Calculations on InAlP2 (P-4m2) with S on 6.25% of the P sites (1.4×10²¹ cm⁻³) (ordered alloy, periodic array of neutral dopants, at the undoped r2SCAN lattice, site symmetry mm2) with DFT-r2SCAN (remark: not checked against measurements) yield an average bond length around S of 2.546 Å, a shortest S nearest-neighbor distance of 2.414 Å, a longest bond distance from S to its first coordination shell of 2.678 Å, a displacement of the S atom from its ideal lattice site of 0.03 Å and an average nearest-neighbor distance of the replaced atom in the undoped crystal of 2.463 Å.